Calculated properties

Task: estimate the r2SCAN meta-GGA result for Fe2CoPt2Ni3 (C2/m).
Answer: net magnetization 1.41 Bohr magnetons per atom